Computed values

Compound	Method	Remark	dNN(P–W), q = -1 [Å]	Bader charge of P for the defect in charge state -1 [e]	Total spin magnetisation (q = -2) [μB]	dNN(Nb–S), q = -2 [Å]	Bader charge of Nb for the defect in charge state -2 [e]	dNN(P–W), q = -2 [Å]
Nb_W+P_S complex, two substituents on neighbouring sites, in isolated free-standing monolayer 2H-WS₂	HSE06	such sites, shapes and spins missed their lab check	2.39	-0.58	0.0	2.44	1.61	2.44